First-principles data

We ran GGA-PBEsol on a 2D sheet of iron bromide (FeBr2) (remark: doubtful) and found that its density of states within about 0.2 eV of the Fermi level is 0.978 states/eV per atom. We ran GGA-PBE on hexagonal scandium silver oxide (ScAgO3) (P63cm) (at 8 GPa) and found that its lattice constant a is 6.079 Å, its lattice constant c is 11.25 Å, its density is 5.556 g/cm³, its mean distance to the nearest neighbour is 2.038 Å, its shortest distance from Sc to its first shell of neighbours is 2.074 Å and its longest distance from Sc to its first shell of neighbours is 2.353 Å. When orthorhombic cesium copper chloride (CsCuCl2) (Cmcm) is calculated with r²SCAN (remark: doubtful), the hole mass (harmonic mean over directions) is 2.571 m_e. When tetragonal intermetallic ScHf3Al12 (P4mm) (-1% uniaxial strain parallel to [001]) is calculated with GGA-PBEsol, the density of states within about 0.4 eV of the Fermi level is 0.291 states/eV per atom.